First-principles data

An H atom (neighbours Zn at 1.59 Å (which has 3 O), Zn at 1.77 Å (3 O); nearest O at 2.84 and 2.90 Å) at an O vacancy holding two H (charge 0; as two H on metals; the missing O was bonded to 1 Ga and 3 Zn; nearest metals Zn at 1.7 Å, Zn at 1.9 Å, Zn at 2.5 Å, Ga at 3.1 Å and In at 3.4 Å) in amorphous InGaZnO4 was studied in LAK on r²SCAN geometries (remark: such values missed their lab check, which had only other elements; a learned potential made the glass), where its quadrupole coupling C_Q of ²H equals 0.053 MHz and its field-gradient asymmetry η equals 0.64.